Calculated properties

Within PBEsol, tetragonal IrO4Ru [I4_1md] is found to have a longitudinal wave speed c_L in a polycrystal of 6.732 km s⁻¹, an aggregate shear-wave velocity V_S of 3.299 km s⁻¹ and a Debye temperature from elastic constants of 505.5 K.
orthorhombic Ga2HfIr4Ti [Cmmm] was studied in HSE06, where its longitudinal wave speed c_L in a polycrystal equals 5.080 km s⁻¹, its aggregate shear-wave velocity V_S equals 2.749 km s⁻¹ and its Debye temperature from elastic constants equals 371.4 K.
Within PBEsol, monoclinic Co8Pt3 [C2/m] is found to have a longitudinal wave speed c_L in a polycrystal of 5.370 km s⁻¹, an aggregate shear-wave velocity V_S of 2.821 km s⁻¹ and a Debye temperature from elastic constants of 412.1 K.
Within PBEsol, RuCoNi2 [R-3m] is found to have a longitudinal wave speed c_L in a polycrystal of 6.386 km s⁻¹, an aggregate shear-wave velocity V_S of 3.448 km s⁻¹ and a Debye temperature from elastic constants of 510.1 K.
Within PET-MAD-S 1.6 (machine-learned potential), SnSi4CGe4 [P1] is found to have a longitudinal wave speed c_L in a polycrystal of 6.098 km s⁻¹, an aggregate shear-wave velocity V_S of 3.630 km s⁻¹ and a Debye temperature from elastic constants of 443.1 K.
tetragonal Li3Ru2ZnZr6 [I4mm] was studied in PBEsol, where its longitudinal wave speed c_L in a polycrystal equals 4.697 km s⁻¹, its aggregate shear-wave velocity V_S equals 2.394 km s⁻¹ and its Debye temperature from elastic constants equals 307.1 K.
Within PET-MAD-S 1.6 (machine-learned potential), Sn2GeN4 [Imma] is found to have a longitudinal wave speed c_L in a polycrystal of 6.912 km s⁻¹, an aggregate shear-wave velocity V_S of 3.949 km s⁻¹ and a Debye temperature from elastic constants of 569.2 K.
cubic CoNbPb [F-43m] was studied in SevenNet-0 (machine-learned potential), where its longitudinal wave speed c_L in a polycrystal equals 4.106 km s⁻¹, its aggregate shear-wave velocity V_S equals 1.563 km s⁻¹ and its Debye temperature from elastic constants equals 199.8 K.
Within PET-OMat-S (machine-learned potential), triclinic Al2AsGa2In2N3P2 [P1] is found to have a longitudinal wave speed c_L in a polycrystal of 5.615 km s⁻¹, an aggregate shear-wave velocity V_S of 3.087 km s⁻¹ and a Debye temperature from elastic constants of 394.9 K.
Within PET-MAD-S 1.6+D3(BJ) (machine-learned potential), monoclinic AsIn8P2Sb5 [Cm] is found to have a longitudinal wave speed c_L in a polycrystal of 3.790 km s⁻¹, an aggregate shear-wave velocity V_S of 1.993 km s⁻¹ and a Debye temperature from elastic constants of 210.9 K.
tetragonal Ni7PtSi4 [I-42m] was studied in PBEsol, where its longitudinal wave speed c_L in a polycrystal equals 5.717 km s⁻¹, its aggregate shear-wave velocity V_S equals 2.537 km s⁻¹ and its Debye temperature from elastic constants equals 367.1 K.
Within N12, Ba4O3 [P-43m] is found to have a longitudinal wave speed c_L in a polycrystal of 3.250 km s⁻¹, an aggregate shear-wave velocity V_S of 1.508 km s⁻¹ and a Debye temperature from elastic constants of 160.9 K.